Task: estimate the PBE result for orthorhombic magnesium hafnium oxide MgHf2O5 [Cmcm].
Answer: m_e* 0.49 m_0

Task: estimate the GLLB-SC result for monoclinic indium gallium aluminum phosphide In2GaAl2P5 [Cm].
Answer: computed direct band gap 2.918 eV

Task: estimate the MACE-MPA-0 (machine-learned potential) result for cubic intermetallic Li3Ag [Fm-3m] (remark: without LO-TO splitting).
Answer: highest Γ-point phonon frequency 328 cm-1

Task: estimate the PBE+D3(BJ) result for Sb2STe2 [R3m] (+1% biaxial strain in the (0001) plane).
Answer: strain along the (0001) plane normal -1.128 %